## YInN₂ (P4/mmm)
PBE results
remark: without LO-TO splitting
highest zone-center phonon: 445 cm-1

## InLiMoO₄ (Cm)
PBEsol results
density: 3.733 g/cm³
mean distance to the nearest neighbour: 1.871 Å
lattice constant a: 14.54 Å
lattice constant b: 6.088 Å
lattice constant c: 5.901 Å
β of the conventional cell: 106.3 °